Calculated properties

| Compound | System | Method | Workfunction [eV] |
|---|---|---|---|
| intermetallic TaNb8 | thin film exposing the (100) face, ≈10-Å-thick layer | DFT (r2SCAN) | 3.6 |